Computed values

Mn2SSe2 in R-3m, sheet, 2 layers by DFT (LDA) -> magnetization M 1.2 μ_B/atom
BaPt4Al4 in I4/m, (101) surface, 8.2 Å film by r2SCAN+SOC -> specific surface energy 1.5 J/m²
K₂NaYI₆ in R3, Te-for-I substitution (site 2 of 2), substitution level 1/18 by DFT (LDA) -> calculated largest eigenvalue gap in the neighborhood of the Fermi level 2.380 eV, calculated energy separation between the highest filled and lowest empty states 0.082 eV
Ca2LaSbO6 in P21/c, (001) surface, 16.5 Å film by r2SCAN+D4 (remark: doubtful: the cells may differ in a second way, such as a distortion that only some of them made, so their differences needn't come from the stated change) -> specific surface energy 1.5 J/m²